Crystal	Case	Functional	Remark	Result
α-cristobalite SiO2(101) with 2.4 OSiMe3 and 2.4 OH per nm²	etch step (*O)Si(CH3)3 + H2O(g) → *OH + Si(CH3)3(OH)(g) (H2O breaking the last Si-O back bond), 1.63 nm² cell	RPBE//r²SCAN+rVV10	r2SCAN+rVV10 missed its lab check on barriers; a higher saddle may lie on the way	E(TS) − E(adsorbed state) 1.75 eV; transition-state energy relative to the separated reactants 1.39 eV; transition-state energy relative to the adsorbed products 2.40 eV
H-terminated Si(110) (one H per surface Si atom)	etch step (*Si)(*SiH)2Si(OH) + H2O(g) + H2O(g) → (*Si)(*SiH)Si(OH)2 + *SiH2 + H2O(g) (H2O breaking the Si-Si chain bond, with a second H2O as the proton's relay), 1.25 nm² slab model	HSE06-D3(BJ)//r²SCAN+rVV10 with a CCSD(T) cluster correction	r2SCAN+rVV10 missed its lab check on barriers; a lower path may exist	E_act (adsorbed reactants → TS) 2.67 eV; transition-state energy relative to the separated reactants 1.95 eV; backward activation energy E_a,b (adsorbed products as reference) 1.98 eV